{"compound": "Cs6OTe2", "space_group": "Fm-3m", "method": "MACE-MPA-0 (machine-learned potential)", "G_H [GPa]": 3.87, "E_VRH [GPa]": 10.54, "C11 [GPa]": 25.57, "C12 [GPa]": 6.31, "C44 [GPa]": 1.87, "Poisson's ratio (Voigt–Reuss–Hill average)": 0.362}